First-principles data

Calculations on Sm2Hg2W3O12(SO4) (P1) with the Bethe-Salpeter equation (on r2SCAN's bands) yield a lowest singlet exciton binding energy from the Bethe–Salpeter equation of 0.787 eV, an E(first bright exciton) − E(S_1) of 0.000 meV, an offset above S_1 of the lowest singlet exciton that is not optically dark of 0.000 meV, a total oscillator strength density of the lowest-lying bright exciton of 1.25 per nm³, a f_osc (first bright exciton, optimal polarization) of 3.7 per nm³ and a singlet–triplet exchange splitting of the lowest exciton of 637.4 meV.
With the Bethe-Salpeter equation (on r2SCAN's bands), we obtain for MoO3-II a lowest singlet exciton binding energy from the Bethe–Salpeter equation of 1.040 eV, a singlet–triplet exchange splitting of the lowest exciton of 250.4 meV, a f_osc (first bright exciton, optimal polarization) of 0.4 per nm³, a total oscillator strength density of the lowest-lying bright exciton of 0.12 per nm³, an offset above S_1 of the lowest singlet exciton that is not optically dark of 0.000 meV and an E(first bright exciton) − E(S_1) of 0.000 meV.